Within rev-vdW-DF2, B incorporated interstitially just under the mixed Co–Si termination of CoSi(100) (1.3 B nm⁻², minimum-energy site for 2.15 Å ≤ depth ≤ 4.3 Å) (remark: this method missed its lab check on pure metals; metastable, as a structure with a displaced host atom lies lower; reference state: run without spin, though it may be magnetic) is found to have an energy relative to B on the surface of 1.08 eV.